Compound & Symmetry & System & Functional & Remark & Electron band mass [m₀] & expt. \\
\hline
TaNbO5 & Pm & (001) plane strained biaxially by +1.6% & r²SCAN & doubtful & 0.49 & - \\
Be2TeS & P-4m2 & - & LDA & doubtful & 0.35 & - \\
KLaZr2O6 & Pmm2 & - & PBEsol & doubtful & 0.68 & - \\
B2PN & P-4m2 & - & r²SCAN & - & 0.31 & - \\
Li4AgBr5 & I4/mmm & under 2 GPa pressure & optB88-vdW & - & 0.38 & - \\
Ba2ZrPbO6 & Fm-3m & - & PBEsol & - & 0.37 & - \\
SnGeN2 & P21/c & - & LAK & doubtful & 0.52 & - \\
ZnCdIn4Se8 & C2 & - & r2SCAN+rVV10 & - & 0.14 & - \\
alpha-LiFeO2-type LiInO2 & - & (001) plane strained biaxially by -3% & PBEsol & - & 0.27 & - \\
BeCd2ZnSe4 & Pm & +1.5% (100) biaxial strain, out-of-plane dimension fixed & mBJ & - & 0.20 & - \\
Bi2SSeTe & R3m & - & LDA & - & 0.13 & - \\
HfSiC2 & P63mc & - & LDA & - & 0.29 & - \\
Li3AlGa2S3Se3 & Cm & - & r²SCAN & doubtful & 0.44 & - \\
monoclinic NaOH & - & - & PBEsol & - & 0.46 & - \\
21R-SiC & - & uniaxial ε_[0001] = +1.5%, ε⊥ = 0 & GFN1-xTB (tight binding) & - & 0.58 & unstrained SiC (alpha, wurtzite, P63mc): electron mass = 0.6 m_e (300 K) \\
Hf4S7Se & P3m1 & - & PBE+D3(BJ) & - & 0.54 & - \\
Ge3Si7 & Imm2 & - & PBEsol & - & 0.23 & - \\
ScGa2AlN4 & P3m1 & +3.6% (0001) biaxial strain, out-of-plane dimension fixed & LDA & - & 0.20 & - \\
ScLuAl2O6 & I-42m & - & PBE & - & 1.27 & - \\
SrPbSn2O6 & Pmm2 & - & PBEsol & - & 0.25 & - \\
SrPbHf2O6 & I-42m & - & r²SCAN & doubtful & 0.47 & - \\
SnPbHf2O6 & Amm2 & (010) plane strained biaxially by +2% & r²SCAN & - & 0.37 & - \\
In2Ga3AlN6 & Cm & +1.5% biaxial strain in the (001) plane & PBEsol & - & 0.12 & - \\
Ge2ZrTiO6 & R3m & - & LAK & - & 1.64 & - \\